Computed values

[DFT (PBE)] BiSbTe3 (Cc, #9): formation enthalpy = -0.1 eV atom⁻¹
[PET-OMat-S (machine-learned potential)] NbTa2CN2 (Cm, #8): formation enthalpy = -0.9 eV atom⁻¹
[rev-vdW-DF2] Ge2SbScO5 (P3m1, #156): formation enthalpy = -1.7 eV atom⁻¹
[optB88-vdW] NbKCl6 (P21, #4): formation enthalpy = -1.8 eV atom⁻¹
[DFT (PBEsol)] Sn4Ge3C3 (Imm2, #44): formation enthalpy = 0.7 eV atom⁻¹
[DFT (PBEsol)] NiRuHf2Si2 (R-3m, #166): formation enthalpy = -0.4 eV atom⁻¹
[PET-OMAD-S (machine-learned potential)] Mo2W3 (Fmmm, #69): formation enthalpy = 0.0 eV atom⁻¹
[PET-MAD-S 1.6+D3(BJ) (machine-learned potential)] NbTaP2 (C2, #5): formation enthalpy = -1.1 eV atom⁻¹